Crystal  Symmetry  Functional  Remark  Result
TbAl3(BO3)4  R32  DFT-r2SCAN  signs depend on the cell's orientation  d11 coefficient 5.8 pC/N; d14 coefficient -8.6 pC/N
NH4V(NH3)O(PO4)  P21  r2SCAN+U+rVV10 and HSE06  signs depend on the cell's orientation  d34 coefficient 6.4 pC/N; d36 coefficient -2.8 pC/N
monoclinic Ag$_2$SiSe$_3$  Cc, no. 9  r2SCAN+rVV10 and r2SCAN  signs depend on the cell's orientation  d11 coefficient -0.6 pC/N; d12 coefficient 1.0 pC/N; d13 coefficient 2.1 pC/N; d15 coefficient -6.7 pC/N; d24 coefficient -4.6 pC/N; d26 coefficient 2.5 pC/N
Sc3AlO6  Cmc21  DFT-r2SCAN  signs depend on the cell's orientation  d15 coefficient 6.7 pC/N; d24 coefficient 7.6 pC/N; d31 coefficient -0.5 pC/N; d32 coefficient -1.6 pC/N; d33 coefficient 2.0 pC/N
aeschynite-type YCrWO$_6$  -  r2SCAN+U and HSE06  signs depend on the cell's orientation  d15 coefficient -4.8 pC/N; d24 coefficient 2.0 pC/N; d31 coefficient -1.5 pC/N; d32 coefficient 1.1 pC/N; d33 coefficient 0.1 pC/N
orthorhombic Bi$_2$OSe$_2$  Cmc2$_1$, no. 36  r2SCAN+rVV10 and r2SCAN  signs depend on the cell's orientation  d15 coefficient -43.5 pC/N; d24 coefficient -9.2 pC/N; d31 coefficient -5.2 pC/N; d32 coefficient 29.3 pC/N; d33 coefficient -42.7 pC/N
triclinic ZnIn$_2$Te$_2$Se$_2$  P1, no. 1  r2SCAN+rVV10 and r2SCAN  signs depend on the cell's orientation  d11 coefficient -2.5 pC/N; d12 coefficient 1.2 pC/N; d13 coefficient 1.1 pC/N; d14 coefficient 5.8 pC/N; d15 coefficient -2.1 pC/N; d16 coefficient 0.4 pC/N
monoclinic In$_2$V$_2$O$_7$  Cm, no. 8  r2SCAN+U and HSE06  signs depend on the cell's orientation  d11 coefficient 3.5 pC/N; d12 coefficient -1.9 pC/N; d13 coefficient 2.7 pC/N; d15 coefficient -8.5 pC/N; d24 coefficient 2.1 pC/N; d26 coefficient 0.7 pC/N
tetragonal BaSr$_3$Bi$_2$O  I4mm, no. 107  r2SCAN+rVV10 and r2SCAN  signs depend on the cell's orientation  d15 coefficient 4.7 pC/N; d31 coefficient 5.4 pC/N; d33 coefficient -22.6 pC/N
CaSb2F12  C2  r2SCAN+rVV10 and r2SCAN  signs depend on the cell's orientation  d34 coefficient -1.8 pC/N; d36 coefficient 0.2 pC/N
triclinic V$_2$MoSiO$_6$  P1, no. 1  r2SCAN+U and HSE06  signs depend on the cell's orientation  d31 coefficient 0.2 pC/N; d32 coefficient -0.2 pC/N; d33 coefficient 1.3 pC/N; d34 coefficient 0.5 pC/N; d35 coefficient 0.3 pC/N; d36 coefficient 1.0 pC/N
monoclinic LuY$_{15}$O$_{24}$  C2, no. 5  DFT-r2SCAN  signs depend on the cell's orientation  d14 coefficient -0.1 pC/N; d16 coefficient -0.1 pC/N; d21 coefficient 0.0 pC/N; d22 coefficient 0.0 pC/N; d23 coefficient -0.1 pC/N; d25 coefficient 0.0 pC/N